Calculated properties

Formula; System; Functional; Remark; Adsorption energy per O atom as peroxide, relative to the bare film and O2 (negative if favorable) [eV]; Ionisation energy change ΔIE from the bare film (bulk band-edge reference, two-face average) [eV]
a free-standing (101) film of 5 cation layers cut from tetragonal (P42/nmc) HfO2; indexed on a 3.6 × 3.6 × 5.2 Å cell, with 4 × (O added as a peroxide) on each face per 45 Å² cell; r²SCAN+rVV10; "not checked against measurements; the bare film is only metastable; it may have no barrier to the lower form; only metastable"; 0.524; 0.53